Computed values

Ti$_{4}$BN$_{2}$ [Cmcm], $\mathrm{S_{B}}$ center, 1 out of 6; r²SCAN; lattice constant a 3.064 Å; lattice constant b 9.899 Å; lattice constant c 10.23 Å; mean distance from the doped site to its 6 nearest neighbours 2.404 Å; change in volume per atom 0.949 %
SrCu$_{2}$O$_{3}$ (strontium copper oxide) [Cmmm], $\mathrm{Ag_{Cu}}$ center, 1 out of 12; r²SCAN; lattice constant a 3.969 Å; lattice constant b 11.54 Å; lattice constant c 3.501 Å; mean distance from the doped site to its 4 nearest neighbours 2.106 Å; change in volume per atom 1.340 %
Hf$_{2}$Nb$_{2}$VC$_{5}$ (hafnium niobium vanadium carbide) [R$\bar{3}$m], $\mathrm{Ta_{Nb}}$ center, 1 out of 8; r²SCAN; lattice constant a 3.186 Å; lattice constant c 38.42 Å; mean distance from the doped site to its 6 nearest neighbours 2.230 Å; change in volume per atom 0.014 %
Mo$_{5}$S$_{3}$Se$_{7}$ [Cm]; r²SCAN+D3(BJ); lattice constant a 15.97 Å; lattice constant b 3.264 Å; lattice constant c 11.35 Å; β of the conventional cell 92.07 °
NbSiC$_{2}$ [Pmn2$_{1}$]; r²SCAN; lattice constant a 3.184 Å; lattice constant b 6.820 Å; lattice constant c 4.488 Å
MnAu5In [P4/mmm], Mg substituting for In, 1 in 4; r²SCAN; lattice constant a 3.980 Å; lattice constant c 8.377 Å; mean distance from the doped site to its 8 nearest neighbours 2.828 Å; change in volume per atom -0.669 %
intermetallic Ba$_{2}$AuSn$_{3}$ [Fmmm], $\mathrm{Pt_{Au}}$ center, 1 out of 4; r²SCAN; lattice constant a 9.575 Å; lattice constant b 10.14 Å; lattice constant c 16.60 Å; mean distance from the doped site to its 3 nearest neighbours 2.623 Å; change in volume per atom -0.701 %
strontium dialuminate [C2/c], $\mathrm{Na_{Sr}}$ center, 1 out of 4; HSE; lattice constant a 13.06 Å; lattice constant b 9.099 Å; lattice constant c 5.493 Å; mean distance from the doped site to its 7 nearest neighbours 2.667 Å; change in volume per atom -0.065 %
intermetallic Mg$_{2}$YAg [Imm2]; r²SCAN; lattice constant a 5.009 Å; lattice constant b 5.014 Å; lattice constant c 7.084 Å; density 4.580 g/cm³; mean distance to the nearest neighbour 3.067 Å; mean distance from Mg to its 8 nearest neighbours 3.068 Å
InGa3Al2P6 [C222], B substituting for Al, 1 in 4; r²SCAN; lattice constant a 5.460 Å; lattice constant b 16.38 Å; lattice constant c 5.461 Å; mean distance from the doped site to its 4 nearest neighbours 2.088 Å; change in volume per atom -3.990 %
Sc$_{3}$InAl$_{2}$N$_{6}$ (scandium indium aluminum nitride) [C2/m]; r²SCAN; lattice constant a 13.45 Å; lattice constant b 3.123 Å; lattice constant c 6.199 Å
Ta$_{3}$Nb$_{3}$AsP$_{5}$ [P1]; GGA-PBEsol; lattice constant a 3.331 Å; lattice constant b 3.342 Å; lattice constant c 17.15 Å
HfZrSSe$_{3}$ [P$\bar{3}$m1]; r²SCAN+D3(BJ); lattice constant a 3.742 Å; lattice constant c 24.42 Å
V$_{3}$C$_{2}$ (vanadium carbide) [Cmcm]; r²SCAN; lattice constant a 2.921 Å; lattice constant b 9.379 Å; lattice constant c 7.082 Å
InGaSe$_{2}$ (indium gallium selenide) [P3m1]; r²SCAN+D3(BJ); lattice constant a 3.880 Å; lattice constant c 16.53 Å; density 5.277 g/cm³; mean distance to the nearest neighbour 2.555 Å; mean spacing of the layers 8.264 Å
In4AlAs5 [I-4]; r²SCAN; lattice constant a 9.506 Å; lattice constant c 6.018 Å
A15 Cr$_{3}$Pt, $\mathrm{Mn_{Pt}}$ center, 1 out of 8; r²SCAN; lattice constant a 4.622 Å; mean distance from the doped site to its 12 nearest neighbours 2.486 Å; change in volume per atom -0.909 %
intermetallic NbMo$_{2}$Ir [Ama2]; r²SCAN; lattice constant a 5.020 Å; lattice constant b 7.139 Å; lattice constant c 7.089 Å; density 12.47 g/cm³; mean distance to the nearest neighbour 2.579 Å; mean distance from Ir to its 12 nearest neighbours 2.811 Å
intermetallic Hf$_{3}$Pd$_{3}$Zn$_{2}$ [P6$_{3}$/mcm]; r²SCAN; lattice constant a 7.840 Å; lattice constant c 5.186 Å
neptunium dodecaboride [Fm$\bar{3}$m]; GGA-PBEsol; lattice constant a 7.413 Å; density 5.980 g/cm³; mean distance to the nearest neighbour 1.775 Å; shortest distance between two atoms 1.694 Å
La2CuZn4Ga3 [C222], Li substituting for Zn (site 3 of 3), 1 in 12; r²SCAN; lattice constant a 6.117 Å; lattice constant b 6.093 Å; lattice constant c 10.34 Å; mean distance from the doped site to its 5 nearest neighbours 2.633 Å; change in volume per atom 0.524 %
Cd4S3Te [Cm], Br substituting for Te, 1 in 4; r²SCAN; lattice constant a 15.85 Å; lattice constant b 4.272 Å; lattice constant c 7.427 Å; mean distance from the doped site to its 4 nearest neighbours 2.875 Å; change in volume per atom 0.544 %
HAlSO5 [C2/c], Ga substituting for Al, 1 in 4; r²SCAN; lattice constant a 7.165 Å; lattice constant b 7.052 Å; lattice constant c 7.050 Å; mean distance from the doped site to its 6 nearest neighbours 1.967 Å; change in volume per atom 1.051 %
Ge$_{7}$Si$_{9}$ [Cm]; r²SCAN; lattice constant a 12.98 Å; lattice constant b 3.918 Å; lattice constant c 13.55 Å
FeBi$_{2}$O$_{6}$ (iron bismuth oxide) [P4$_{2}$/mnm], $\mathrm{Sb_{Bi}}$ center, 1 out of 8; GGA-PBEsol; lattice constant a 4.863 Å; lattice constant c 9.699 Å; mean distance from the doped site to its 6 nearest neighbours 2.039 Å; change in volume per atom -0.749 %
SrNiTeO$_{6}$ [P312]; HSE; lattice constant a 4.990 Å; lattice constant c 5.465 Å
In$_{2}$SiO$_{5}$ [P$\bar{1}$], $\mathrm{Ga_{In}}$ center (site 4 of 4), 1 out of 8; r²SCAN; lattice constant a 6.220 Å; lattice constant b 7.627 Å; lattice constant c 8.576 Å; mean distance from the doped site to its 6 nearest neighbours 2.029 Å; change in volume per atom -2.313 %
intermetallic Ti$_{6}$IrPd [Pm$\bar{3}$], $\mathrm{Ag_{Ir}}$ center, 1 out of 4; r²SCAN; lattice constant a 5.035 Å; mean distance from the doped site to its 12 nearest neighbours 2.874 Å; change in volume per atom 1.041 %
intermetallic AgAl$_{4}$ [I4/mmm], $\mathrm{Li_{Ag}}$ center, 1 out of 5; r²SCAN; lattice constant a 2.841 Å; lattice constant c 19.86 Å; mean distance from the doped site to its 12 nearest neighbours 2.807 Å; change in volume per atom -0.753 %
Ba3Cr2O8 [R-3m], Sr substituting for Ba (6-fold site), 1 in 6; r²SCAN; lattice constant a 5.726 Å; lattice constant c 21.20 Å; mean distance from the doped site to its 6 nearest neighbours 2.679 Å; change in volume per atom -1.405 %
La$_{3}$Pt$_{2}$Ge$_{4}$ (lanthanum platinum germanide) [C2/m]; r²SCAN; lattice constant a 11.47 Å; lattice constant b 4.344 Å; lattice constant c 8.571 Å; β of the conventional cell 100.7 °
intermetallic Mg$_{2}$PdAu$_{6}$ [C2/m], $\mathrm{Sn_{Mg}}$ center, 1 out of 8; r²SCAN; lattice constant a 12.52 Å; lattice constant b 3.970 Å; lattice constant c 6.571 Å; mean distance from the doped site to its 12 nearest neighbours 2.931 Å; change in volume per atom 0.940 %